Computed values

Crystal & System & Theory & Remark & Core-level Ru 3d5/2 binding energy (from the Fermi level, calibrated to one measured line) [eV] & Core-level Ru 3d5/2 binding-energy shift (relative to the substrate's own line) [eV] & Initial-state part of the Ru 3d5/2 shift (relative to the substrate's own line) [eV] & Final-state (screening) part of the Ru 3d5/2 shift (relative to the substrate's own line) [eV] \\
\hline
Ru(0001) (clean surface) & surface Ru atom (bonded to 9 Ru, and to Cl and Si of the adsorbate; level with the adsorbate-free surface's top heavy atom) beside reacted SiHCl3 (split into Cl2Si (on Ru), H (on Ru) and Cl (on Ru)), 0.99 nm⁻² coverage & r²SCAN ΔSCF on r²SCAN+rVV10 geometries & its lab check passed, but had no case like this; other products may be lower & 279.77 & -0.23 & -0.18 & -0.05 \\